MS1 run on Ti₄Pt₅Pd in P4/mmm, #123 (remark: doubtful: it includes the strain energy of another functional's geometry) finished: E_f = -0.9 eV atom⁻¹